Calculations on Ta3NbAs3P (space group C2) with PBE yield an average distance from Nb to its 6 nearest neighbors of 2.615 Å and an average distance from Ta to its 6 nearest neighbors of 2.608 Å.
Calculations on titanium niobium vanadium oxide (Ti<sub>2</sub>NbVO<sub>8</sub>) (space group No. 71) with PBE yield an average distance from Nb to its 6 nearest neighbors of 1.999 Å.
Calculations on HfNbZr<sub>2</sub>Ti<sub>2</sub>N<sub>6</sub> (space group No. 38) with PBEsol yield an average distance from Nb to its 6 nearest neighbors of 2.215 Å.
With PBEsol, we obtain for yttrium scandium niobium oxide (YScNb<sub>2</sub>O<sub>8</sub>) (space group No. 3) an average distance from Nb to its 6 nearest neighbors of 2.014 Å.
With PBE, we obtain for zirconium niobium carbide (Zr<sub>2</sub>NbC<sub>3</sub>) (space group No. 71) an average distance from Nb to its 6 nearest neighbors of 2.288 Å.
Calculations on niobium tungsten molybdenum sulfide (NbWMo<sub>2</sub>S<sub>8</sub>) (space group No. 25) with PBE+D3(BJ) yield an average distance from Nb to its 6 nearest neighbors of 2.436 Å.
With PBEsol, we obtain for LiInTaNbN<sub>4</sub> (space group No. 22) an average distance from Nb to its 6 nearest neighbors of 2.183 Å.
Calculations on TaNb3Ge2Se2 (space group C2) with PBE yield an average distance from Nb to its 6 nearest neighbors of 2.638 Å and an average distance from Ta to its 6 nearest neighbors of 2.650 Å.